DFT results

With MGGAC, we obtain for tetragonal potassium lithium chromium oxide (KLiCrO₄) [I4̄] (+2% biaxial strain in the (001) plane, other dimensions held) (remark: doubtful) a harmonic mean of the directional hole effective masses of 6.529 m_e.

With LDA, we obtain for a two-dimensional crystal of zirconium sulfide (ZrS₂) (on the lattice of SnS2) a harmonic mean of the directional hole effective masses of 0.246 m_e.